rock-salt PbSe (Fm-3m), +3% uniaxial strain along [110]
functional: rev-vdW-DF2
lowest q = 0 optical phonon frequency ν_opt (minus sign if imaginary): 22.28 1/cm

AlGaP2 (P3m1, no. 156)
functional: GFN1-xTB (tight binding)
lowest q = 0 optical phonon frequency ν_opt (minus sign if imaginary): 82.69 1/cm